Pd6BC (space group P312) by PBEsol → enthalpy of formation -0.06 eV per atom
RhAg8 (space group I4/mmm, No. 139) by r2SCAN → enthalpy of formation 0.08 eV per atom
ordered Ta1.5Nb0.5Mn (space group P4/mmm, No. 123) by SevenNet-l3i5 (machine-learned potential) → enthalpy of formation -0.10 eV per atom
NiSbTe (space group P213) by LDA (remark: doubtful: it includes the strain energy of another functional's geometry) → enthalpy of formation -0.25 eV per atom
Sc3Hf2Ti3N8 (space group C2/m) by r2SCAN → enthalpy of formation -2.08 eV per atom
Au6AgIn3 (space group P2_1/m, No. 11) by HSE06 (remark: doubtful: it includes the strain energy of another functional's geometry) → enthalpy of formation -0.13 eV per atom
Sb4S2SeTe3 (space group Cm, No. 8) by r²SCAN+D3(BJ) → enthalpy of formation -0.19 eV per atom
InSnBr3 (space group R3c, No. 161) by HSE06 (remark: doubtful: it includes the strain energy of another functional's geometry) → enthalpy of formation -0.80 eV per atom
Cu2HgSiS4 (space group I-42m, No. 121) by MACE-MPA-0 (machine-learned potential) → enthalpy of formation -0.40 eV per atom
YNi2Ga (space group P6_3/mmc, No. 194) by MACE-MPA-0 (machine-learned potential) → enthalpy of formation -0.56 eV per atom
Sc2Ag2Al (space group Cmmm, No. 65) by PBEsol → enthalpy of formation -0.32 eV per atom
Ta2Ru (space group P4/mmm, No. 123) by r2SCAN → enthalpy of formation -0.31 eV per atom
Mn2Pd12BiSb (space group I4/mmm, No. 139) by PET-OMat-S (machine-learned potential) → enthalpy of formation -0.29 eV per atom
SrAu3Sn3 (space group Pmmn, No. 59) by HSE06 (remark: doubtful: it includes the strain energy of another functional's geometry) → enthalpy of formation -0.42 eV per atom
Rh4NiIn5 (space group P4/mmm, No. 123) by SevenNet-l3i5 (machine-learned potential) → enthalpy of formation -0.38 eV per atom
LiBaBi (space group P4/nmm) by LDA (remark: doubtful: it includes the strain energy of another functional's geometry) → enthalpy of formation -0.91 eV per atom